Computed values

Crystal & Symmetry & System & expt. & Theory & Remark & Result \\
\hline
Pd$_8$SbP$_2$ & #12 & - & - & GGA-PBEsol & - & Debye temperature from elastic constants 269.3 K \\
HfNiSi$_2$ & #31 & - & - & DFT-LDA & - & density of electronic states g(E) within roughly 0.2 eV on either side of the Fermi level 0.281 states/eV per atom \\
AgGaO$_2$ (silver gallate) & #33 & -1% biaxial strain in the (100) plane & - & TM & - & average electron effective mass 0.23 mₑ \\
Mg$_2$Hf$_2$Ti & #139 & - & - & r²SCAN & - & computed band-gap energy 0.00 eV \\
Mg$_2$Pb$_3$S$_3$Se$_2$ & #44 & at 6 GPa & - & GGA-PBEsol & - & direction-averaged hole mass m$_h$ (harmonic mean) 0.211 mₑ \\
TaV$_2$ & #65 & +0.8% uniaxial strain along [100] & unstrained TaV2 (C-15, Fd-3m): band gap 0 eV (a metal, no gap) & SOGGA & - & computed band-gap energy 0.00 eV \\
TiZrCN & #160 & -0.8% uniaxial strain along [1-100] & - & GGA-PBEsol & - & density of electronic states g(E) within roughly 0.2 eV on either side of the Fermi level 0.300 states/eV per atom; average Fermi velocity 6.628 10⁵ m/s; energy difference ΔE with respect to the unstrained lattice 0.932 meV atom⁻¹; axial stress under uniaxial loading (tensile positive) -3.430 GPa \\
Co3Ni2 & R-3m & - & - & HSE & - & volume per atom 11.3 Å^3/atom \\
Ba2TiBiSe6 & R-3 & - & - & HSE & doubtful: the average over energy may be far from the value at the Fermi level itself, and can even change the other way & density of electronic states g(E) within roughly 0.2 eV on either side of the Fermi level 0.468 states/eV per atom \\
Zr3In2Ga & P4/mmm & -2.25% uniaxial strain along [100], other dimensions held & - & GGA-PBEsol & - & density of electronic states g(E) within roughly 0.2 eV on either side of the Fermi level 0.727 states/eV per atom; energy difference ΔE with respect to the unstrained lattice 6.148 meV atom⁻¹; axial stress under uniaxial loading (tensile positive) -4.282 GPa \\
ST12 germanium & - & +1% biaxial strain in the (001) plane & unstrained Ge (Fd-3m): hole mass 0.28 m_e (298 K) & r2SCAN+rVV10 & - & direction-averaged hole mass m$_h$ (harmonic mean) 0.457 mₑ; energy difference ΔE with respect to the unstrained lattice 2.217 meV atom⁻¹; mean in-plane stress (negative in compression) 1.692 GPa \\
UPdSb$_2$ & #129 & +1% biaxial strain in the (001) plane & - & HSE & doubtful: the cells may be in different spin or electronic states, so their differences needn't come from the stated change & density of electronic states g(E) within roughly 0.4 eV on either side of the Fermi level 0.463 states/eV per atom; largest local spin magnetic moment μ$_{spin}$ 2.053 Bohr magnetons \\
ZrTi2W & P4/mmm & - & - & MS1 & - & density of electronic states g(E) within roughly 0.2 eV on either side of the Fermi level 1.538 states/eV per atom; average Fermi velocity 2.933 10⁵ m/s \\
SiC$_2$N$_4$ & #224 & +3.6% biaxial strain in the (111) plane & - & r2SCAN+rVV10 & - & volume per atom 19.8 Å^3/atom \\
NbNiGe & #129 & - & - & r²SCAN & - & density of electronic states g(E) within roughly 0.2 eV on either side of the Fermi level 0.812 states/eV per atom \\
Ru$_3$Pt$_2$Ag & #8 & - & - & MS0 & doubtful: it includes the strain energy of another functional's geometry & enthalpy of formation 0.17 eV per atom \\